DFT results

Q: What does DFT (r2SCAN) give for wurtz-stannite AgCd2GaS4 (110) (Ag-terminated, with S beneath, from the bulk band edges)?
A: The ionization energy is 6.1 eV.